First-principles data

We ran HISS on Zr4N2SbS (P-6m2) and found that its density of electronic states g(E) within roughly 0.2 eV on either side of the Fermi level is 0.265 states/eV per atom.